crystal & symmetry & system & method & average volume per atom [Å3/atom] \\
\hline
TiTaC$_2$ & C2/m & [001] axis strained uniaxially by +1.5% & DFT (PBEsol) & 10.6 \\